First-principles data

We ran r²SCAN+U (on a learned potential's structures, which DFT didn't relax again where its forces were small, with any size correction from that potential's own relaxations) on Sr2FeMoO6 (space group I4/m) (remark: here with no correction for the supercell's size) and found that its E_m (O vacancy, 3D) is 0.64 eV. When CaMgF4 (space group P21/c) is calculated with r²SCAN, the density ρ is 3.15 g/cm³, the decomposition energy (negative if stable) is 25 meV per atom and the crystal binding energy relative to isolated atoms is 5.23 eV atom⁻¹. We ran r²SCAN+rVV10 on a neutral tungsten vacancy (V_W) in WZr3N6 (space group Cmc21) (W-rich conditions) and found that its formation enthalpy is 5.58 eV. We ran r²SCAN+rVV10 on CdAg2SiS4 (space group I-42m) and found that its density ρ is 4.58 g/cm³, its decomposition energy (negative if stable) is 15 meV per atom and its crystal binding energy relative to isolated atoms is 3.65 eV atom⁻¹. When GaGeTe (space group R-3m) is calculated with HSE06, the calculated band gap E_g is 0.75 eV. We ran derived from a search for surface states (r²SCAN) on ilmenite-type ZnSnO3 (space group R-3) and found that its fraction of the bulk semilocal band gap retained at the surface is 99 %. We ran r²SCAN on OsTiGe (space group Ima2) and found that its ΔE_f is -0.58 eV atom⁻¹. We ran HSE06, as a correction to r²SCAN+rVV10 on the (110) facet of double perovskite CuSr2TeO6 (against: InP) (remark: about 1.0 eV more on a face of like energy) and found that its HSE06 depth of the valence band maximum below the vacuum level is 5.20 eV and its HSE06 electron affinity is 2.08 eV. When Sc6Te3Se2 (space group C2/m) is calculated with r²SCAN, harmonic, the min ω_opt(Γ) (r2SCAN, < 0 if imaginary) is 51 cm⁻¹, the r2SCAN wavenumber of the highest optical mode at Γ excluding the non-analytical term is 258 cm⁻¹, the r2SCAN minimum phonon frequency ω_min over cell-doubling modes (< 0 if imaginary) is 22 cm⁻¹, the r²SCAN minimum phonon frequency (negative if imaginary, otherwise set to 0) is 0 cm⁻¹, the highest phonon frequency calculated with r2SCAN is 259 cm⁻¹ and the phonon DOS centroid (r2SCAN) is 146 cm⁻¹. When GaAs is calculated with HSE06+D3, the calculated minimum direct band gap is 1.61 eV, the density ρ is 5.44 g/cm³ and the decomposition energy (negative if stable) is -423 meV per atom. As measured, it has a band gap of 1.43 eV (bulk) and a density of 5.34 g/cm³ (single crystal). We ran r²SCAN on Al2NiDy (space group Cmcm) and found that its ΔE_f is -0.69 eV atom⁻¹. When the (010) facet of InCa2 (space group Pnma) is calculated with r²SCAN, the E_surf is 0.71 J/m2.